First-principles data

C3O2 (Cmce)
functional: r2SCAN+D3(BJ)
remark: doubtful
harmonic mean of the directional hole effective masses: 2.761 mₑ

RbTlAu2I4 (I222)
functional: GAM
harmonic mean of the directional hole effective masses: 1.302 mₑ